Calculations on (ethylcyclopentadienyl)(pyrrolyl)ruthenium adsorbed on bare TiN(100) surface (1.16 nm² cell, gas at 10 Pa) with transition-state theory on optB88-vdW//r²SCAN+rVV10 (remark: not checked against measurements; a lower, reacted state exists) yield a log10 of the fractional coverage of physisorbed or chemisorbed intact molecules in equilibrium with the gas at 250 °C, not counting reactions of 0.0.
Calculations on the reaction C8H11O2Si* + H2 → C8H12O2Si + H* at a full inhibitor layer of trimethoxy(phenyl)silane (bound by SiPh(OMe)3 + H* → SiC8H11O2* + CH4O; 1.8 per nm²) on a-Al$_2$O$_3$ with a surface OH coverage of 7.2 per nm² (1.11 nm² cell, gas at 10 Pa) with transition-state theory on rev-vdW-DF2//r²SCAN+rVV10 (remark: r2SCAN+rVV10 missed its lab check on layers' densities and losses; a higher saddle may lie on the way; one patch of a glass that a learned potential made; the slab has a lower form) yield an Arrhenius E$_a$ of the reaction from the adsorbed state at 250 °C of 1.95 eV, a log10(k/s⁻¹) from the adsorbed state at 250 °C of -8.2 and a log10 of the probability of reaction per gas-surface collision at 250 °C of -22.0.